| formula | symmetry | case | functional | remark | result |
|---|---|---|---|---|---|
| BaPb3 | R-3m, #166 | - | DFT (r2SCAN) | - | density of states within about 0.4 eV of the Fermi level 0.483 states/eV per atom |
| Ta2VFe | P4/mmm, #123 | Co substitutional on Fe, 1 out of 8 | r2SCAN+rVV10 | doubtful | density of states within about 0.4 eV of the Fermi level 0.756 states/eV per atom; spin polarisation near the Fermi level -17.41 %; net spin moment of the cell 0.286 μB; largest spin moment on one atom 1.395 μB |
| NbW3 | Fm-3m | neutral Nb-on-W antisite (next to 4 Nb and 4 W), 32-atom cell, W-rich | hybrid DFT (HSE06) | doubtful: it includes the strain energy of another functional's geometry | defect formation energy 0.2 eV |
| ordered Cs0.5Na2.5Bi | P3m1, #156 | (11-20) face, 8.2 Å thick | DFT (PBEsol) | - | mean distance to the nearest neighbour 3.214 Å; distance between the film's outermost nuclei 7.355 Å; shortest distance between two atoms 3.055 Å |